BaWO3F2 [Pbcm]
functional: DFT-r2SCAN
formation energy: -3.1 eV/atom

TcIrMg2O6 [No. 2]
functional: DFT-r2SCAN
formation energy: -1.9 eV/atom

PtSnO4 [Cmmm]
functional: DFT-r2SCAN
formation energy: -1.2 eV/atom

YGaB2O6 [No. 148]
functional: DFT-r2SCAN
formation energy: -2.8 eV/atom

Nb2SrN4 [No. 11]
functional: DFT-HSE06
formation energy: -1.1 eV/atom

ordered GeSe0.25S0.75 [No. 2]
functional: r2SCAN+D4
formation energy: -0.3 eV/atom

CrNbO4 [C2/m]
functional: r2SCAN+U
formation energy: -2.8 eV/atom

Cu2Nb4O11 [Cc]
functional: r2SCAN+U
formation energy: -2.5 eV/atom

Ga3SiAsTeSe2 [No. 156]
functional: vdW-DF3-opt2
formation energy: -0.3 eV/atom

AlCuMnLi [No. 216]
functional: DFT-r2SCAN
formation energy: -0.2 eV/atom

Ir2CoVTaMgSb3 [No. 8]
functional: DFT-r2SCAN
formation energy: -0.5 eV/atom

NiPtC6N6 [No. 225]
functional: DFT-r2SCAN
formation energy: 0.3 eV/atom